{"formula": "clean wurtzite ZnO(101̄0) surface", "case": "recoil ejection of O from the surface, kick along the outward normal to the O atom, which has 4 O-Zn bonds to the surface and lies 0.99 Å below the highest atom, 1.34 nm² cell at 0 K, one trajectory after a recoil of 8.016 eV", "xc": "r2SCAN molecular dynamics", "maximum restoring force on the O atom [eV/Å]": 4.28, "O height change z − z0 at the peak restoring force [Å]": 1.96, "outgoing angle θ_out measured from the normal as the O gets clear of the surface [degrees]": 18, "in-plane kinetic energy of O on leaving the surface [eV]": 0.04, "substrate kinetic energy as the oxygen atom escapes from the surface [eV]": 0.75, "max. displacement in the slab as the O gets clear [Å]": 0.55}